Simulation summary

Within r2SCAN+rVV10, the (001) surface of Y6RuI10 (P-1) (ending in I over I and I) is found to have a surface relaxation Δz of the outer I atoms (relative to the slab center, outward positive) of -0.04 Å.
Within DFT-HSE06, ordered ZnSnSb₁.₅P₀.₅(100) surface (C2) (outermost layer half a layer of Sb, subsurface ZnSn, from the bulk band edges) is found to have a valence band maximum below the vacuum level of 4.83 eV.
Tm₆FeSb₂(112̄0) surface (P6̄2m) (outermost layer Tm, subsurface 2 Tm) was studied in r2SCAN+rVV10, where its E_vac − EF equals 3.20 eV.
Within r2SCAN+rVV10, a neutral vacant As site in ordered InAs₀.₅P₀.₅ (I4̄2d) (As-rich) is found to have a defect formation enthalpy ΔHf of 3.09 eV.
Within r2SCAN with HSE06 band edges, Mg in an interstitial position in 4H-silicon carbide (P6₃mc) (remark: further charges may be stable) is found to have a double donor level (2+/+) above Ev of 2.95 eV, a double donor level (2+/+) below Ec of 0.19 eV and a donor level (+/0) below Ec of 0.05 eV.
Sr₃IrO₆(101̄) surface (P2₁/c) (outermost layer O, subsurface O, from the bulk band edges) was studied in DFT-r2SCAN, where its valence band maximum below the vacuum level equals 5.10 eV.
Within r2SCAN+rVV10, a self-trapped electron in monoclinic SiAs (C2/m) (remark: no self-trapped carrier was found) is found to have a polaron stabilization energy of 0.00 eV.
Within DFT-HSE06, the H–F complex (Hᵢ–Fᵢ) in m-hafnium oxide (remark: F_i–H_i can rearrange into a lower defect; F_i can rearrange into a lower defect) is found to have an Eb (positive = bound) for Fermi level in the middle of the gap of 0.70 eV and an Eb (positive = bound) for Fermi level at the conduction band minimum of -0.08 eV.